Calculated properties

Mn2Pt3Au3 (space group Pmmm); DFT-r2SCAN; formation energy per atom -0.39 eV/atom
GaSnSiN3 (space group Cc, No. 9); AM05 (remark: doubtful: it includes the strain energy of another functional's geometry); formation energy per atom -0.54 eV/atom
LiAlS2 (space group R3m); RPA@r2SCAN; formation energy per atom -1.52 eV/atom
SrN6 (space group Fddd, No. 70); DFT (LDA) (remark: doubtful: it includes the strain energy of another functional's geometry); formation energy per atom -0.47 eV/atom [lab value: formation enthalpy = 6.8 kJ/mol]
Pb2Pd9Ge (space group P-3m1, No. 164); mBEEF (remark: doubtful: it includes the strain energy of another functional's geometry); formation energy per atom -0.34 eV/atom
GaAuSr (space group Pnma, No. 62); SevenNet-l3i5 (machine-learned potential); formation energy per atom -0.66 eV/atom
Hf2CrIr (space group P4/mmm); SevenNet-0 (machine-learned potential); formation energy per atom -0.62 eV/atom
MoHf2SiC4 (space group P3m1, No. 156); vdW-DF3-opt2; formation energy per atom 0.01 eV/atom
C14H14N4Se4 (space group P-1); r2SCAN+D3(BJ); formation energy per atom 0.07 eV/atom
TaCaO2 (space group C2/m, No. 12); r2SCAN+rVV10 (remark: doubtful: it includes the strain energy of another functional's geometry); formation energy per atom -2.29 eV/atom
V2CaSrO7 (space group C2, No. 5); DFT-HSE06; formation energy per atom -2.88 eV/atom
ordered NbW0.5Mo0.5Co4 (space group P3m1, No. 156); optB88-vdW (remark: doubtful: it includes the strain energy of another functional's geometry); formation energy per atom -0.09 eV/atom
LuLaSi2 (space group Amm2, No. 38); PET-OMat-S (machine-learned potential); formation energy per atom -0.71 eV/atom
FeRe3Hf2 (space group R-3m, No. 166); SevenNet-l3i5 (machine-learned potential); formation energy per atom -0.35 eV/atom
Cu2Ru (space group Cmcm, No. 63); DFT-PBEsol; formation energy per atom 0.28 eV/atom
HfMn2TeO8 (space group Cmmm, No. 65), FM state; DFT-r2SCAN (remark: doubtful: it relaxed to a cell whose proportions differ from the given one's by over 8%); formation energy per atom -2.20 eV/atom
TiCu3Al2 (space group P63/mmc); SevenNet-0 (machine-learned potential); formation energy per atom -0.28 eV/atom
ordered Ga0.5Al0.5BP2 (space group P3m1, No. 156); DFT-r2SCAN; formation energy per atom -0.27 eV/atom
InCdTiCl6 (space group P312); vdW-DF-C09 (remark: doubtful: it includes the strain energy of another functional's geometry); formation energy per atom -1.52 eV/atom
In3Se3S (space group R-3m, No. 166); DFT-HSE06; formation energy per atom -0.55 eV/atom
HfY4Si3O14 (space group R-3m, No. 166); LAK (remark: doubtful: it includes the strain energy of another functional's geometry); formation energy per atom -3.50 eV/atom
Al3Cu2Eu (space group P6/mmm, No. 191); PET-OMat-S (machine-learned potential); formation energy per atom -0.36 eV/atom
ordered YTa0.5Nb0.5Si (space group P-4m2, No. 115); PET-MAD-S 1.6 (machine-learned potential); formation energy per atom -0.68 eV/atom
VNbMoRu3 (space group P4mm); MACE-MPA-0 (machine-learned potential); formation energy per atom -0.14 eV/atom
Ta5Ni (space group P4/mmm); SCAN (remark: doubtful: it includes the strain energy of another functional's geometry); formation energy per atom -0.01 eV/atom
CuCo4Ti (space group F-43m, No. 216); DFT (LDA); formation energy per atom -0.11 eV/atom
AlPt8 (space group I4/mmm, No. 139); DFT-HSE06 (remark: doubtful: it includes the strain energy of another functional's geometry); formation energy per atom -0.41 eV/atom
Hf5C3P2 (space group R-3m, No. 166); SOGGA; formation energy per atom -1.16 eV/atom
PbPt3Sb2 (space group Cmcm, No. 63); DFT-HSE06; formation energy per atom -0.50 eV/atom
Al2Hg2Y (space group I4/mmm, No. 139); PET-MAD-S 1.6 (machine-learned potential); formation energy per atom -0.31 eV/atom
GaSr2Te4 (space group P21/m, No. 11); DFT-r2SCAN; formation energy per atom -1.24 eV/atom
Pt4BaO8 (space group R-3m, No. 166); DFT-r2SCAN; formation energy per atom -0.83 eV/atom